Calculated properties

[ωB97M-V//r2SCAN+rVV10] α-cristobalite SiO₂(101) surface with a single-silanol density of 4.9 nm⁻², reaction O-H* + SiMe2(NMe2)2 → O-SiMe(NMe2)2* + CH4 (first ligand exchange), 1.63 nm² supercell (remark: not checked against measurements): E_ads before reaction (negative = bound) = -0.95 eV, reaction energy ΔE, separated reactants → separated products = -1.98 eV, reaction energy from separated reactants to separated products, best site found = -2.07 eV, energy of the adsorbed products relative to the separated reactants, before desorption = -2.17 eV, energy of desorption of the gaseous product = 0.19 eV
[HSE06-D3(BJ)//r2SCAN+rVV10] Si(110) surface with H termination, reaction GaCl3(g) + H* → GaCl2* + HCl(g) (exchange with a surface group; the two bonds swap partners) at a surface Si atom, 1.25 nm² supercell (remark: not checked against measurements): E_ads before reaction (negative = bound) = -0.71 eV